Computed values

| formula | space group | case | method | remark | binding energy E_b between the vacancy and the Ar interstitial (zero-point vibrations omitted, positive if binding is favourable) [eV] | energy released when the vacancy captures an interstitial Ar atom (positive if exothermic, with r²SCAN zero-point correction) [eV] |
|---|---|---|---|---|---|---|
| Al2Pt | Fm-3m | V_Al–Ar complex, Ar coordinated by 4 Pt and 6 Al | RPBE on rescaled r2SCAN geometries | not checked against measurements; the lowest interstitial has a host atom off its site, which may take a high barrier to reach; in the undisturbed crystal it would dissolve less, bind to vacancies much more strongly and perhaps move faster | 1.04 | 1.04 |